| crystal | system | theory | remark | E_inc (negative = favorable) [eV] |
|---|---|---|---|---|
| clean GaSb(110) surface | reaction P (adatom) + Sb (top layer) → P (top layer) + Sb (adatom) (incorporation of an adatom), surface cell area 1.58 nm² | HSE06-D3(BJ)//r2SCAN+rVV10 | not checked against measurements; includes a rearrangement of the surface | -0.42 |
| clean InAs(110) surface | reaction Sn (adatom) + In (top layer) → Sn (top layer) + In (adatom) (incorporation of an adatom), surface cell area 1.57 nm² | RPBE//r2SCAN+rVV10 | not checked against measurements | -0.63 |
| clean GaSb(110) surface | reaction Te (adatom) + Sb (top layer) → Te (top layer) + Sb (adatom) (incorporation of an adatom), surface cell area 1.58 nm² | HSE06-D3(BJ)//r2SCAN+rVV10 | not checked against measurements | -0.27 |